DFT results

With DFT (r2SCAN), we obtain for Pd$_{2}$Ir$_{2}$La$_{3}$Ge$_{4}$ (Immm) a per-atom electron population of the occupied Pd(4d) states of 9.2, a centre of gravity of the occupied Pd 4d states with respect to the Fermi energy of -3.45 eV, a per-atom electron population of the occupied Ge(4s) states of 1.3, a centre of gravity of the occupied Ge 4s states with respect to the Fermi energy of -9.05 eV, a per-atom electron population of the occupied Ge(4p) states of 2.9 and a centre of gravity of the occupied Ge 4p states with respect to the Fermi energy of -3.14 eV.

Calculations on Ag$_{3}$CaO$_{4}$ (Pm-3n) with DFT (r2SCAN) yield a per-atom electron population of the occupied Ag(4d) states of 9.4, a centre of gravity of the occupied Ag 4d states with respect to the Fermi energy of -4.48 eV, a per-atom electron population of the occupied O(2p) states of 5.1 and a centre of gravity of the occupied O 2p states with respect to the Fermi energy of -3.94 eV.

With r²SCAN+rVV10, we obtain for CdTlSb (Pnma) a per-atom electron population of the occupied Cd(4d) states of 10, a centre of gravity of the occupied Cd 4d states with respect to the Fermi energy of -9.22 eV, a per-atom electron population of the occupied Tl(6s) states of 1.9, a centre of gravity of the occupied Tl 6s states with respect to the Fermi energy of -5.58 eV, a per-atom electron population of the occupied Tl(6p) states of 1.4 and a per-atom electron population of the occupied Sb(5s) states of 1.7.

With r²SCAN+rVV10, we obtain for HgAg$_{2}$GeTe$_{2}$S$_{2}$ (C2) a per-atom electron population of the occupied Ag(4d) states of 9.8, a silver 4d band centre (filled states only, valence band top at zero) of -3.69 eV, a per-atom electron population of the occupied Hg(5d) states of 10, a mercury 5d band centre (filled states only, valence band top at zero) of -6.98 eV, a per-atom electron population of the occupied Ge(4s) states of 1.3 and a germanium 4s band centre (filled states only, valence band top at zero) of -10.02 eV.

With DFT (r2SCAN), we obtain for PtRuNi$_{6}$ (P4/mmm) a per-atom electron population of the occupied Ni(3d) states of 8.7, a centre of gravity of the occupied Ni 3d states with respect to the Fermi energy of -2.35 eV, a per-atom electron population of the occupied Ru(4d) states of 7.4, a centre of gravity of the occupied Ru 4d states with respect to the Fermi energy of -3.14 eV, a per-atom electron population of the occupied Pt(5d) states of 9.1 and a centre of gravity of the occupied Pt 5d states with respect to the Fermi energy of -3.81 eV.

With DFT (r2SCAN), we obtain for Ca$_{2}$BaF$_{6}$ (C2/m) a per-atom electron population of the occupied Ba(5p) states of 5.9, a barium 5p band centre (filled states only, valence band top at zero) of -8.14 eV, a per-atom electron population of the occupied F(2p) states of 5.8 and a fluorine 2p band centre (filled states only, valence band top at zero) of -0.95 eV.

Calculations on Zn$_{4}$P$_{6}$Se$_{18}$ (C2/m) with r²SCAN+rVV10 yield a per-atom electron population of the occupied Zn(3d) states of 10, a zinc 3d band centre (filled states only, valence band top at zero) of -6.64 eV, a per-atom electron population of the occupied P(3p) states of 3.0, a per-atom electron population of the occupied Se(4p) states of 4.5 and a selenium 4p band centre (filled states only, valence band top at zero) of -2.61 eV.

Calculations on FeTi$_{2}$B$_{2}$ (Cmmm) with DFT (r2SCAN) yield a per-atom electron population of the occupied Ti(3d) states of 2.9, a centre of gravity of the occupied Ti 3d states with respect to the Fermi energy of -2.28 eV, a per-atom electron population of the occupied Fe(3d) states of 6.8, a centre of gravity of the occupied Fe 3d states with respect to the Fermi energy of -1.91 eV, a per-atom electron population of the occupied B(2p) states of 2.7 and a centre of gravity of the occupied B 2p states with respect to the Fermi energy of -3.90 eV.

With DFT (r2SCAN), we obtain for Mn2Fe4Ge2C (Fmmm) a per-atom electron population of the occupied Ge(4p) states of 3.3, a centre of gravity of the occupied Ge 4p states with respect to the Fermi energy of -4.13 eV, a per-atom electron population of the occupied C(2p) states of 3.6 and a centre of gravity of the occupied C 2p states with respect to the Fermi energy of -5.06 eV.

With r²SCAN+rVV10, we obtain for InSe$_{2}$H (Pc) a per-atom electron population of the occupied In(5s) states of 1.0, an indium 5s band centre (filled states only, valence band top at zero) of -6.18 eV, a per-atom electron population of the occupied In(5p) states of 1.6, a per-atom electron population of the occupied H(1s) states of 0.6, a hydrogen 1s band centre (filled states only, valence band top at zero) of -4.57 eV and a per-atom electron population of the occupied Se(4p) states of 4.5.

With DFT (r2SCAN), we obtain for Bi$_{2}$O$_{7}$Se (P1) a per-atom electron population of the occupied Bi(6s) states of 1.6, a bismuth 6s band centre (filled states only, valence band top at zero) of -8.05 eV, a per-atom electron population of the occupied Bi(6p) states of 1.2, a bismuth 6p band centre (filled states only, valence band top at zero) of -3.68 eV, a per-atom electron population of the occupied Se(4p) states of 1.4 and a selenium 4p band centre (filled states only, valence band top at zero) of -5.90 eV.

Calculations on Co$_{2}$PuSi$_{2}$ (I4/mmm) with DFT (r2SCAN) yield a per-atom electron population of the occupied Pu(6d) states of 2.8, a centre of gravity of the occupied Pu 6d states with respect to the Fermi energy of -3.65 eV, a per-atom electron population of the occupied Pu(5f) states of 5.3, a centre of gravity of the occupied Pu 5f states with respect to the Fermi energy of -1.08 eV, a per-atom electron population of the occupied Co(3d) states of 8.0 and a centre of gravity of the occupied Co 3d states with respect to the Fermi energy of -2.08 eV.

Calculations on PdRu$_{2}$Zr$_{3}$ (P4/mmm) with DFT (r2SCAN) yield a per-atom electron population of the occupied Zr(4d) states of 2.9, a centre of gravity of the occupied Zr 4d states with respect to the Fermi energy of -2.82 eV, a per-atom electron population of the occupied Ru(4d) states of 7.4, a centre of gravity of the occupied Ru 4d states with respect to the Fermi energy of -2.82 eV, a per-atom electron population of the occupied Pd(4d) states of 9.2 and a centre of gravity of the occupied Pd 4d states with respect to the Fermi energy of -3.78 eV.

Calculations on CuNi$_{3}$Ca$_{2}$P$_{4}$ (P-4m2) with DFT (r2SCAN) yield a per-atom electron population of the occupied Ni(3d) states of 8.9, a centre of gravity of the occupied Ni 3d states with respect to the Fermi energy of -2.42 eV, a per-atom electron population of the occupied Cu(3d) states of 9.7, a centre of gravity of the occupied Cu 3d states with respect to the Fermi energy of -3.53 eV, a per-atom electron population of the occupied P(3p) states of 4.1 and a centre of gravity of the occupied P 3p states with respect to the Fermi energy of -4.22 eV.

Calculations on C16H16CaO5S (Cmc21) with r²SCAN+rVV10 yield a per-atom electron population of the occupied S(3p) states of 2.7 and a sulfur 3p band centre (filled states only, valence band top at zero) of -4.11 eV.

With r²SCAN+U, we obtain for UZnSbO$_{6}$ (P-31c) a per-atom electron population of the occupied Sb(5s) states of 0.7, an antimony 5s band centre (filled states only, valence band top at zero) of -8.35 eV, a per-atom electron population of the occupied Sb(5p) states of 1.0, an antimony 5p band centre (filled states only, valence band top at zero) of -5.16 eV, a per-atom electron population of the occupied O(2p) states of 4.9 and an oxygen 2p band centre (filled states only, valence band top at zero) of -2.87 eV.

Calculations on Sn$_{3}$VNb$_{12}$ (Pmmm) with DFT (r2SCAN) yield a per-atom electron population of the occupied Sn(5p) states of 2.8 and a centre of gravity of the occupied Sn 5p states with respect to the Fermi energy of -3.23 eV.

Calculations on GaIrSc$_{2}$ (Fm-3m) with DFT (r2SCAN) yield a per-atom electron population of the occupied Sc(3d) states of 1.9, a centre of gravity of the occupied Sc 3d states with respect to the Fermi energy of -2.49 eV, a per-atom electron population of the occupied Ir(5d) states of 8.0, a centre of gravity of the occupied Ir 5d states with respect to the Fermi energy of -2.98 eV, a per-atom electron population of the occupied Ga(4s) states of 1.3 and a centre of gravity of the occupied Ga 4s states with respect to the Fermi energy of -6.94 eV.

With DFT (r2SCAN), we obtain for ZnCu$_{8}$Pd$_{2}$ (P-1) a per-atom electron population of the occupied Pd(4d) states of 9.5, a centre of gravity of the occupied Pd 4d states with respect to the Fermi energy of -3.16 eV, a per-atom electron population of the occupied Cu(3d) states of 9.8, a centre of gravity of the occupied Cu 3d states with respect to the Fermi energy of -2.89 eV, a per-atom electron population of the occupied Zn(3d) states of 10 and a centre of gravity of the occupied Zn 3d states with respect to the Fermi energy of -7.63 eV.

Calculations on C20H28N6O6S2 (P-1) with r²SCAN+rVV10 yield a per-atom electron population of the occupied N(2p) states of 4.2, a nitrogen 2p band centre (filled states only, valence band top at zero) of -5.55 eV, a per-atom electron population of the occupied S(3p) states of 1.4 and a sulfur 3p band centre (filled states only, valence band top at zero) of -6.94 eV.

With r²SCAN+U, we obtain for Na$_{3}$CoC$_{2}$O$_{6}$Cl (Fd-3) a per-atom electron population of the occupied Co(3d) states of 7.2, a cobalt 3d band centre (filled states only, valence band top at zero) of -2.51 eV, a per-atom electron population of the occupied C(2p) states of 1.4, a carbon 2p band centre (filled states only, valence band top at zero) of -6.46 eV, a per-atom electron population of the occupied O(2p) states of 4.9 and an oxygen 2p band centre (filled states only, valence band top at zero) of -3.58 eV.

With r²SCAN+rVV10, we obtain for Li2In2SiSe6 (Cc) a per-atom electron population of the occupied In(5s) states of 1.0, an indium 5s band centre (filled states only, valence band top at zero) of -5.54 eV, a per-atom electron population of the occupied In(5p) states of 1.6, a per-atom electron population of the occupied Si(3p) states of 2.3, a per-atom electron population of the occupied Se(4p) states of 4.6 and a selenium 4p band centre (filled states only, valence band top at zero) of -1.91 eV.

With r²SCAN+rVV10, we obtain for SrBa$_{8}$Sb$_{6}$ (R-3) a per-atom electron population of the occupied Ba(5p) states of 6.0, a barium 5p band centre (filled states only, valence band top at zero) of -13.84 eV, a per-atom electron population of the occupied Sb(5s) states of 1.8, an antimony 5s band centre (filled states only, valence band top at zero) of -8.10 eV, a per-atom electron population of the occupied Sb(5p) states of 5.0 and an antimony 5p band centre (filled states only, valence band top at zero) of -1.32 eV.

With DFT (r2SCAN), we obtain for Pd$_{9}$Nb$_{2}$Te (P4/mmm) a per-atom electron population of the occupied Te(5p) states of 4.2 and a centre of gravity of the occupied Te 5p states with respect to the Fermi energy of -4.33 eV.

With DFT (r2SCAN), we obtain for LiMo$_{2}$O$_{9}$As (Pmmn) a per-atom electron population of the occupied Mo(4d) states of 3.4, a molybdenum 4d band centre (filled states only, valence band top at zero) of -3.85 eV, a per-atom electron population of the occupied As(4s) states of 0.5, an arsenic 4s band centre (filled states only, valence band top at zero) of -8.96 eV, a per-atom electron population of the occupied As(4p) states of 1.1 and an arsenic 4p band centre (filled states only, valence band top at zero) of -4.94 eV.

Calculations on Ga$_{4}$Ni$_{2}$Co (I4/mmm) with DFT (r2SCAN) yield a per-atom electron population of the occupied Co(3d) states of 7.9, a centre of gravity of the occupied Co 3d states with respect to the Fermi energy of -2.27 eV, a per-atom electron population of the occupied Ni(3d) states of 8.9, a centre of gravity of the occupied Ni 3d states with respect to the Fermi energy of -2.36 eV, a per-atom electron population of the occupied Ga(4s) states of 1.1 and a centre of gravity of the occupied Ga 4s states with respect to the Fermi energy of -7.55 eV.

With r²SCAN+rVV10, we obtain for FeBa$_{2}$Te$_{3}$ (Pnma) a per-atom electron population of the occupied Ba(5p) states of 6.0, a barium 5p band centre (filled states only, valence band top at zero) of -13.57 eV, a per-atom electron population of the occupied Fe(3d) states of 6.5, an iron 3d band centre (filled states only, valence band top at zero) of -3.23 eV, a per-atom electron population of the occupied Te(5s) states of 1.8 and a tellurium 5s band centre (filled states only, valence band top at zero) of -10.72 eV.

Calculations on NpBa$_{2}$TlO$_{6}$ (C2/m) with DFT (r2SCAN) yield a per-atom electron population of the occupied Tl(6s) states of 1.8, a thallium 6s band centre (filled states only, valence band top at zero) of -3.52 eV, a per-atom electron population of the occupied Tl(6p) states of 0.7, a thallium 6p band centre (filled states only, valence band top at zero) of -3.04 eV, a per-atom electron population of the occupied Ba(5p) states of 5.9 and a barium 5p band centre (filled states only, valence band top at zero) of -11.50 eV.

With DFT (r2SCAN), we obtain for RuMn$_{3}$Ta$_{2}$ (P6$_{3}$/mmc) a per-atom electron population of the occupied Ta(5d) states of 4.0, a centre of gravity of the occupied Ta 5d states with respect to the Fermi energy of -2.44 eV, a per-atom electron population of the occupied Mn(3d) states of 5.7, a centre of gravity of the occupied Mn 3d states with respect to the Fermi energy of -2.62 eV, a per-atom electron population of the occupied Ru(4d) states of 7.3 and a centre of gravity of the occupied Ru 4d states with respect to the Fermi energy of -3.28 eV.

With DFT (r2SCAN), we obtain for Ti$_{2}$HfAs$_{2}$ (P4/mbm) a per-atom electron population of the occupied Hf(5d) states of 3.2, a centre of gravity of the occupied Hf 5d states with respect to the Fermi energy of -2.43 eV, a per-atom electron population of the occupied Ti(3d) states of 3.0, a centre of gravity of the occupied Ti 3d states with respect to the Fermi energy of -2.12 eV, a per-atom electron population of the occupied As(4s) states of 1.5 and a centre of gravity of the occupied As 4s states with respect to the Fermi energy of -12.24 eV.

Calculations on RhSr$_{5}$Cl$_{5}$ (C2/m) with r²SCAN+rVV10 yield a per-atom electron population of the occupied Rh(4d) states of 9.1, a rhodium 4d band centre (filled states only, valence band top at zero) of -2.10 eV, a per-atom electron population of the occupied Cl(3p) states of 5.8 and a chlorine 3p band centre (filled states only, valence band top at zero) of -6.50 eV.

Calculations on YCu2Sb2O4Se2 (I4/mmm) with r²SCAN+rVV10 yield a per-atom electron population of the occupied Sb(5p) states of 1.5, a centre of gravity of the occupied Sb 5p states with respect to the Fermi energy of -5.32 eV, a per-atom electron population of the occupied O(2p) states of 5.0, a centre of gravity of the occupied O 2p states with respect to the Fermi energy of -4.78 eV, a per-atom electron population of the occupied Se(4p) states of 4.8 and a centre of gravity of the occupied Se 4p states with respect to the Fermi energy of -3.39 eV.